First-principles data

Calculations on thermal-mode ALD of Al3Ta, step 1 TaF5, step 2 AlH(CH3)2, on the Al-terminated Al3Ta(110) growth surface (doses: 10 Pa for 2 s then 100 Pa for 10 s, with 5 s purges) with a mean-field microkinetic model on rev-vdW-DF2 (worse than guessing on published processes) (remark: this model missed its lab check; the cycles deposit an excess of the co-reactant's metal, off the film's composition; the amount may depend on the film's assumed reach; the co-reactant alone keeps depositing its own metal; the outcome rests on a by-product's vapour pressure, which is very unsure) yield a net Al gain per ALD cycle at a substrate temperature of 400 °C of 21000 atoms/nm² and a net Ta gain per ALD cycle at a substrate temperature of 400 °C of 9.3 atoms/nm². Calculations on thermal ALD of RuAl on Al-terminated RuAl(100) from Ru(acac)3, then AlH3(N(CH3)3) (doses: 10 Pa for 2 s then 100 Pa for 10 s, with 5 s purges, acac: acetylacetonate) with a mean-field microkinetic model on optB88-vdW//rev-vdW-DF2 (worse than guessing on published processes) (remark: this model missed its lab check; the model has no sink for the precursor's carbon, so any that stays limits growth; some by-products' volatility is assumed; saturation is unsure, as dense layers rebuild the surface; no growth of RuAl, with solid Al2O3 favoured; that may be false, as this functional puts deposition too far uphill; not yet steady) yield a net Al gain per ALD cycle at a substrate temperature of 100 °C of 0.00 atoms/nm² and a net Ru gain per ALD cycle at a substrate temperature of 100 °C of 0.014 atoms/nm². With a mean-field microkinetic model on RPBE//rev-vdW-DF2 (worse than guessing on published processes), we obtain for thermal atomic layer deposition of RhAl on the Al/Rh-terminated RhAl(110) surface with Rh(acac)(CO)2 followed by Al(CH3)3 and then H2 (doses: 10 Pa for 2 s then 100 Pa for 10 s then 100 Pa for 10 s, with 5 s purges, acac: acetylacetonate) (remark: this model missed its lab check; the model has no sink for the precursor's carbon, so any that stays limits growth; saturation is unsure, as dense layers rebuild the surface; no growth of RhAl, with solid Al2O3 favoured; that may be false, as this functional puts deposition too far uphill; not yet steady) a net Al gain per ALD cycle at a substrate temperature of 100 °C of 0.00 atoms/nm², a net Rh gain per ALD cycle at a substrate temperature of 100 °C of 0.011 atoms/nm², a net Al gain per ALD cycle at a substrate temperature of 200 °C of 0.00 atoms/nm², a net Rh gain per ALD cycle at a substrate temperature of 200 °C of 0.0091 atoms/nm², a net Al gain per ALD cycle at a substrate temperature of 300 °C of 0.084 atoms/nm² and a net Rh gain per ALD cycle at a substrate temperature of 300 °C of 0.064 atoms/nm². With a mean-field microkinetic model on RPBE//rev-vdW-DF2 (worse than guessing on published processes), we obtain for thermal atomic layer deposition of CoAl on the Al/Co-terminated CoAl(110) surface using Co(Me-amd)2 followed by Al(C2H5)3 (doses: 10 Pa for 2 s then 100 Pa for 10 s, with 5 s purges, Me-amd: N,N'-dimethylacetamidinate) (remark: this model missed its lab check; the model has no sink for the precursor's carbon, so any that stays limits growth; no growth of CoAl, with solid C favoured; that may be false, as this functional puts deposition too far uphill; the co-reactant alone keeps depositing its own metal; not yet steady) a net Al gain per ALD cycle at a substrate temperature of 400 °C of 0.41 atoms/nm² and a net Co gain per ALD cycle at a substrate temperature of 400 °C of 0.00 atoms/nm². With a mean-field microkinetic model on r2SCAN+rVV10//rev-vdW-DF2 (worse than guessing on published processes), we obtain for thermal ALD of CuAl2 on Al-terminated θ-CuAl2(001) from Cu(hfac)(vtms), then Al(N(CH3)2)3, then H2 (doses: 10 Pa for 2 s then 100 Pa for 10 s then 100 Pa for 10 s, with 5 s purges, hfac: hexafluoroacetylacetonate, vtms: vinyltrimethylsilane, SiC5H12) (remark: this model missed its lab check; the model has no sink for the precursor's carbon, so any that stays limits growth; saturation is unsure, as dense layers rebuild the surface; no growth of CuAl2, with solid Al2O3 favoured; that may be false, as this functional puts deposition too far uphill) a net Al gain per ALD cycle at a substrate temperature of 100 °C of 0.00 atoms/nm² and a net Cu gain per ALD cycle at a substrate temperature of 100 °C of 0.00 atoms/nm². With a mean-field microkinetic model on rev-vdW-DF2 (worse than guessing on published processes), we obtain for thermal ALD of NiAl on Al/Ni-terminated NiAl(110) from Ni(Me-amd)2, then Al(N(CH3)2)3, then H2 (doses: 10 Pa for 2 s then 100 Pa for 10 s then 100 Pa for 10 s, with 5 s purges, Me-amd: N,N'-dimethylacetamidinate) (remark: this model missed its lab check; growth from the precursor alone may be false; the precursor already loosens a ligand as it lands; the model has no sink for the precursor's carbon, so any that stays limits growth; self-limited growth, off the film's composition, with solid C favoured; growth that counts as self-limited may still rise with the dose) a net Al gain per ALD cycle at a substrate temperature of 100 °C of 0.013 atoms/nm² and a net Ni gain per ALD cycle at a substrate temperature of 100 °C of 3.9 atoms/nm². With a mean-field microkinetic model on r2SCAN+rVV10//rev-vdW-DF2 (worse than guessing on published processes), we obtain for thermal ALD of IrAl on Al/Ir-terminated IrAl(110) from Ir(EtCp)(cod), then AlCl3, then H2 (doses: 10 Pa for 2 s then 100 Pa for 10 s then 100 Pa for 10 s, with 5 s purges, cod: 1,5-cyclooctadiene) (remark: this model missed its lab check; the model has no sink for the precursor's carbon, so any that stays limits growth; no growth of IrAl; that may be false, as this functional puts deposition too far uphill; not yet steady) a net Al gain per ALD cycle at a substrate temperature of 200 °C of 0.012 atoms/nm² and a net Ir gain per ALD cycle at a substrate temperature of 200 °C of 0.011 atoms/nm². With a mean-field microkinetic model on RPBE//rev-vdW-DF2 (worse than guessing on published processes), we obtain for thermal-mode ALD of Al3Ti, step 1 TiCl4, step 2 Al(CH3)3, step 3 H2, on the Al-terminated Al3Ti(110) growth surface (doses: 10 Pa for 2 s then 100 Pa for 10 s then 100 Pa for 10 s, with 5 s purges) (remark: this model missed its lab check; saturation is unsure, as dense layers rebuild the surface; etching, with solid TiC favoured; that may be false, as this functional puts deposition too far uphill; the amount may depend on the film's assumed reach) a net Al gain per ALD cycle at a substrate temperature of 200 °C of -8.9 atoms/nm² and a net Ti gain per ALD cycle at a substrate temperature of 200 °C of -3.0 atoms/nm². Calculations on thermal ALD of TiAl on Al-terminated γ-TiAl(110) from TiCpCl3, then Al(CH3)3 (doses: 10 Pa for 2 s then 100 Pa for 10 s, with 5 s purges) with a mean-field microkinetic model on optB88-vdW//rev-vdW-DF2 (worse than guessing on published processes) (remark: this model missed its lab check; the model has no sink for the precursor's carbon, so any that stays limits growth; no growth of TiAl, with solid TiC favoured; that may be false, as this functional puts deposition too far uphill; not yet steady) yield a net Al gain per ALD cycle at a substrate temperature of 300 °C of 0.012 atoms/nm² and a net Ti gain per ALD cycle at a substrate temperature of 300 °C of 0.00 atoms/nm². With a mean-field microkinetic model on rev-vdW-DF2 (worse than guessing on published processes), we obtain for thermal ALD of Al3Sc on Al/Sc-terminated Al3Sc(111) from Sc(Me-amd)3, then AlI3, then H2 (doses: 10 Pa for 2 s then 100 Pa for 10 s then 100 Pa for 10 s, with 5 s purges, Me-amd: N,N'-dimethylacetamidinate) (remark: this model missed its lab check; the precursor already loosens a ligand as it lands; the model has no sink for the precursor's carbon, so any that stays limits growth; saturation is unsure, as dense layers rebuild the surface; etching, with solid C favoured; that may be false, as this functional puts deposition too far uphill; the amount may depend on the film's assumed reach) a net Al gain per ALD cycle at a substrate temperature of 400 °C of -11 atoms/nm² and a net Sc gain per ALD cycle at a substrate temperature of 400 °C of -3.8 atoms/nm².